Ga₄Te₂SeS, neutral Va_Ga center (site 6 of 8) in a sheet, pure-element reservoirs, 32-atom supercell | PBEsol+D3 (remark: doubtful: it includes the strain energy of another functional's geometry) | defect formation energy: 2.0 eV
rhombohedral SrMg₂ScAu₄ in R3̄m, #166, neutral Va_Mg center, pure-element reservoirs, 32-atom supercell | DFT-PBEsol | defect formation energy: 1.8 eV
trigonal Hf₂SnS₃Se₃ in P3m1, #156, neutral Va_S center (site 2 of 3), pure-element reservoirs, 63-atom supercell | SCAN+rVV10 (remark: doubtful: it includes the strain energy of another functional's geometry) | defect formation energy: 2.1 eV
tetragonal NpB₆ in P4/mmm, #123, neutral Va_B center (site 2 of 2), boron-rich, 28 atoms/cell | DFT-r2SCAN (remark: doubtful: it includes the strain energy of another functional's geometry) | defect formation energy: 2.6 eV
trigonal ordered Sn₀.₃₁₂₅Ge₀.₃₁₂₅Si₀.₃₇₅ in P3m1, #156, neutral Va_Si center (site 3 of 6), pure-element reservoirs, 48-atom supercell | DFT-PBEsol (remark: doubtful) | defect formation energy: -0.8 eV
NbCo2Sn in Pmma, neutral Sn vacancy (14-fold site), 32-atom cell, from the pure elements | DFT-HSE06 (remark: doubtful: it includes the strain energy of another functional's geometry) | defect formation energy: 2.7 eV
rhombohedral Ba₃Cu₃Si₂ in R3̄m, #166, neutral Hᵢ center, pure-element reservoirs, 32-atom supercell | PET-OMat-S (machine-learned potential) | defect formation energy: -0.2 eV
CsKSb3 in Fmmm, neutral Sb interstitial, 30-atom cell, from the pure elements | DFT-r2SCAN | defect formation energy: 0.9 eV